First-principles data

PET-OMat-S (machine-learned potential) predicts that Ti3Co3Si2Ge (P-6, hexagonal) has a heat of formation of -0.73 eV atom⁻¹. PBEsol gives a rock-salt tin telluride(001) slab (Fm-3m, cubic) (6.3 Å thick) an ionization potential (IP) of 3.88 eV. rSCAN predicts that a neutral Ir vacancy in IrCu2Al3 (Cmmm) (24-atom cell, from the pure elements) (remark: doubtful: it includes the strain energy of another functional's geometry) has a formation energy of 1.79 eV. LDA gives Pb substituting for Sc in ScAl5N6 (R3) (1 in 4) a net spin magnetic moment per cell of 0.924 μB and a max. atomic spin moment ms of 0.156 μB. MACE-MPA-0+D3(BJ) (machine-learned potential) gives an AsP(11-20) slab (R3m, rhombohedral) (5.4 Å thick) a γ_surf of 0.82 J m-2. PBEsol gives a (001) film of WSi2 (about 12 Å thick, with As for the outermost Si) a DOS near EF (about ±0.2 eV) of 0.694 states/eV per atom. PW91 predicts that oxygen at the nitrogen position (next to 2 Hf and 4 Zr) in HfZr4N5 (I4/m, tetragonal) (1 out of 20) has a DOS near EF (about ±0.4 eV) of 0.334 states/eV per atom. PBE predicts that arsenic at the tellurium position (site 1 of 4) in Cd5SeTe4 (R3m, rhombohedral) (1 out of 16) has a unit-cell parameter a of 4.596 angstrom, a lattice parameter c of 56.58 angstrom, an average bond length at the dopant site (4 nearest neighbors) of 2.631 angstrom and a change in average atomic volume of -1.158 %. PBE gives HfSeTe (P3m1, trigonal) a theoretical band gap of 0.00 eV. HSE06@PBE predicts that a gold(III) oxide(010) slab (Fdd2, orthorhombic) (9.6 Å thick) has a theoretical direct gap Eg,dir of 1.367 eV. PET-OMat-S (machine-learned potential) predicts that a neutral nitrogen-site vacancy (site 1 of 3) in ZrTiNbN3 (Imm2, orthorhombic) (30-atom cell, chemical potentials of the pure elements) has a formation energy of 2.51 eV. PBEsol gives Pt substituting for Rh (12-fold site) in Rh3Si2 (P-3m1) (1 in 18) an energy of substitution of 0.18 eV. MACE-MPA-0 (machine-learned potential) gives MgCdZn2O4 (Cm) (remark: without LO-TO splitting) a highest Γ-point phonon frequency of 523 cm⁻¹. MACE-MPA-0+D3(BJ) (machine-learned potential) predicts that a neutral sulfur-site vacancy in WMoS2Se2 (P-6m2, hexagonal) (24-atom cell, chemical potentials of the pure elements) has a formation energy of 3.58 eV. r2SCAN gives Pb2TeSe (P4/mmm, tetragonal) an average volume per atom of 32.4 Å^3/atom. PBEsol predicts that a SiGeO4(100) slab (P2_1, monoclinic) (4.4 Å thick) has a γ_surf of 0.45 J m-2. PW91 predicts that phosphorus at the nitrogen position in molybdenum mononitride (P3m1, trigonal) (1 out of 18) (remark: doubtful: it includes the strain energy of another functional's geometry) has an energy of substitution of 1.36 eV. PET-OMat-S+D3(BJ) (machine-learned potential) predicts that a neutral antimony-site vacancy (next to 2 S and 4 Te) in Sb6STe8 (P-1, triclinic) (30-atom cell, chemical potentials of the pure elements) has a formation energy of 1.22 eV. PBE gives a bcc indium(001) slab (7.4 Å thick) (remark: doubtful: the k-mesh, or the interpolation on it, may be too coarse) a DOS near EF (about ±0.2 eV) of 0.350 states/eV per atom. PET-OMat-S (machine-learned potential) predicts that a neutral copper-site vacancy in CoCu2Al (R-3m, rhombohedral) (36-atom cell, chemical potentials of the pure elements) has a formation energy of 1.14 eV. PBE+D3(BJ) gives an In2AsSb(11-20) slab (R3m, rhombohedral) (8.9 Å thick) (remark: doubtful: it includes the strain energy of another functional's geometry) a γ_surf of 0.53 J m-2. PBEsol gives a NbGeCSi(11-20) slab (P3m1, trigonal) (7.3 Å thick) a work function Φ of 3.88 eV. PBEsol predicts that ZrHf5C6 (C2/m, monoclinic) has a DOS near EF (about ±0.4 eV) of 0.148 states/eV per atom. MACE-MPA-0 (machine-learned potential) predicts that an AgAu2(010) slab (Immm, orthorhombic) (10.2 Å thick) has a γ_surf of 0.84 J m-2.